With rev-vdW-DF2//r²SCAN+rVV10, we obtain for HfI4 adsorbed on a full inhibitor layer of aniline (bound by aniline → C6H6N* + ½ H2; 2.0 per nm²) on pristine W(110) (1.48 nm² of surface per supercell) (remark: not checked against measurements; the inhibitors move aside, over an unknown barrier) an adsorption energy for molecular (undissociated) adsorption, negative if favorable of -2.90 eV.